First-principles data

ZnNiBe6 (space group R-3m), (11-20) face, 9.2 Å thin film / r²SCAN / density of states within about 0.2 eV of the Fermi energy 0.266 states/eV per atom